{"formula": "CHCC adsorbed on Ru(0001)", "xc": "r2SCAN+rVV10//rev-vdW-DF2", "remark": "the same calculation in rev-vdW-DF2 missed its lab check", "formation energy relative to CH4(g) and H2(g) [eV]": 3.90}
{"formula": "O-site F dopant in amorphous InGaZnO (In/Ga/Zn = 1/1/2)", "case": "O site with d(O–Zn) = 1.97 Å and d(O–In) = 2.12, 2.17, 2.30 Å in the defect-free cell, εF at CBM, μ = ½E(F2) and ½E(O2)", "xc": "r2SCAN", "remark": "a learned potential made the glass; not checked against measurements; one site in one model", "formation energy in charge state +1 [eV]": -0.75}
{"formula": "AlHCl on Ni(111)", "xc": "rev-vdW-DF2", "remark": "this method missed its lab check; some starts fell apart, so it may be short-lived", "formation energy from bulk Al and gaseous HCl [eV]": -2.21}
{"formula": "CH2CCH adsorbed on Mo(111)", "xc": "RPBE//rev-vdW-DF2", "remark": "the same calculation in rev-vdW-DF2 missed its lab check", "formation energy relative to CH4(g) and H2(g) [eV]": 3.05}
{"formula": "CCHCHCO on W(110)", "xc": "RPBE//rev-vdW-DF2", "remark": "the same calculation in rev-vdW-DF2 missed its lab check", "formation energy referenced to gas-phase CH4, H2O and H2 [eV]": 3.99}
{"formula": "interstitial oxygen in low-density amorphous InGaZnO4 (5.24 g/cm³)", "case": "at a site where it rests at charge 0 as a peroxide ion, with O bonded to Ga at 1.91 Å, Ga at 1.95 Å, and O bonded to In at 2.17 Å, Fermi level at the conduction band minimum, against ½O2", "xc": "r2SCAN", "remark": "a learned potential made the glass; not checked against measurements, and a related check on crystals missed; one site in one model", "formation energy in charge state 0 [eV]": 0.98, "formation energy in charge state -2 [eV]": -0.70}
{"formula": "SiI2CH3 adsorbed on the Si-terminated C54 TiSi2(111) surface", "xc": "optB88-vdW//rev-vdW-DF2", "remark": "the same calculation in rev-vdW-DF2 missed its lab check", "formation energy ΔEf with respect to gaseous CH4, SiH4, HI and H2 [eV]": -2.37}
{"formula": "O-site N dopant in amorphous InGaZnO (In/Ga/Zn = 3/2/1)", "case": "O site, pre-defect bonds 1.86/1.95 Å to Ga and 2.15 Å to In, EF = EC, vs. ½N2 and ½O2", "xc": "HSE06", "remark": "a learned potential made the glass; not checked against measurements, and a related check on crystals missed; a single hole may be bound too weakly; one site in one model", "formation energy in charge state 0 [eV]": 4.36}
{"formula": "OH on O-precovered Ir(111) (5.8 O/nm²)", "case": "slab cell with a surface area of 1.03 nm²", "xc": "optB88-vdW//rev-vdW-DF2", "remark": "the same calculation in rev-vdW-DF2 missed its lab check on clean surfaces", "formation energy relative to H2O(g) and H2(g) [eV]": 0.13, "ΔΔE_ads vs. clean surface (positive = weaker binding) [eV]": -0.05}
{"formula": "BN on Rh(111)", "xc": "rev-vdW-DF2", "remark": "this method missed its lab check", "formation energy referenced to gas-phase BH3, NH3 and H2 [eV]": -0.71}
{"formula": "substitutional N on the O site in amorphous Ga-Zn-O (Ga:Zn = 2:1)", "case": "O site, pre-defect bonds 1.81/1.88 Å to Ga and 1.99 Å to Zn, EF = EC, vs. ½N2 and ½O2", "xc": "HSE06", "remark": "a learned potential made the glass; not checked against measurements, and a related check on crystals missed; one site in one model", "formation energy in charge state +1 [eV]": 6.16, "formation energy in charge state -1 [eV]": 3.52}
{"formula": "O(ads) on tetragonal MoSi2(112), Si-terminated", "xc": "r2SCAN+rVV10//rev-vdW-DF2", "remark": "the same calculation in rev-vdW-DF2 missed its lab check", "formation energy relative to H2O(g) and H2(g) [eV]": -0.90}
{"formula": "substitutional F on the O site in amorphous In-Zn-O (In:Zn = 1:2)", "case": "mean across sites, EF at CBM, reservoirs ½F2 and ½O2", "xc": "HSE06", "remark": "a learned potential made the glass; not checked against measurements; some sites trap no further electrons", "formation energy in charge state +1 [eV]": -1.26}
{"formula": "substitutional F on the O site in amorphous Ga-Zn-O (Ga:Zn = 5:1)", "case": "O site, pre-defect bonds 1.81/1.84 Å to Ga and 2.08 Å to Zn, EF = EC, vs. ½F2 and ½O2", "xc": "DD-PBE0", "remark": "a learned potential made the glass; not checked against measurements; one site in one model", "formation energy in charge state +1 [eV]": 0.87, "formation energy in charge state -1 [eV]": -0.01}